First-principles data

At the r²SCAN+rVV10 level, Ibam SiS2(010) on Fd-3m Ge(110), fit 4 shows a work per unit area to separate the interface into two free surfaces of 0.211 J/m², a minimum interfacial distance of 3.43 Å and an interface dipole of -0.288 eV.
According to r²SCAN+rVV10, Ag(110)/RbLuS₂(101̄4) (remark: this method failed a lab check: work of separation) has a work per unit area to separate the interface into two free surfaces of 0.860 J/m².
According to r²SCAN+rVV10, ZrTe₃(001)/Bi₂Te₃(0001), coincidence cell 2 (remark: this method failed a lab check: work of separation) has a work per unit area to separate the interface into two free surfaces of 0.321 J/m².
According to r²SCAN+rVV10, P4/mmm MnPt(110) on R-3m RbHoSe2(0001) (remark: this method failed a lab check: work of separation) has a work per unit area to separate the interface into two free surfaces of 0.387 J/m².
According to r²SCAN+rVV10, P-62m TaN(10-11) on P21/m ZrSe3(001) (remark: this method failed a lab check: work of separation) has a work per unit area to separate the interface into two free surfaces of 1.20 J/m².
According to r²SCAN+rVV10, Zr₅Te₆(101̄0)/GaGeTe(0001) (remark: this method failed a lab check: work of separation) has a work per unit area to separate the interface into two free surfaces of 0.228 J/m².
At the r²SCAN+rVV10 level, Mo₂C(111)/OsSb₂(010) (remark: this method failed a lab check: work of separation) shows a work per unit area to separate the interface into two free surfaces of 2.87 J/m².
According to r²SCAN+rVV10, AgAlS₂(110)/Si(100), coincidence cell 4 has a work per unit area to separate the interface into two free surfaces of 1.05 J/m², a minimum interfacial distance of 2.19 Å and an interface dipole of 0.379 eV.
At the r²SCAN+rVV10 level, MgPdF₆(0001)/SnO₂(100), coincidence cell 2 shows a work per unit area to separate the interface into two free surfaces of 0.386 J/m², a minimum interfacial distance of 1.95 Å and an interface dipole of 2.92 eV.
At the r²SCAN+rVV10 level, Cmcm TiSi2(010) on P63/mmc K3Sb(0001) (remark: this method failed a lab check: work of separation) shows a work per unit area to separate the interface into two free surfaces of 0.718 J/m².
According to r²SCAN+rVV10, LaYO₃(110)/MgNb₂O₆(100) has a work per unit area to separate the interface into two free surfaces of 1.75 J/m², a minimum interfacial distance of 1.96 Å and an interface dipole of -0.692 eV.
According to r²SCAN+rVV10, NbAs(101)/Nb₄AlC₃(0001) has a work per unit area to separate the interface into two free surfaces of 3.71 J/m², a minimum interfacial distance of 2.47 Å and a work function difference (NbAs minus Nb₄AlC₃) of -0.0717 eV.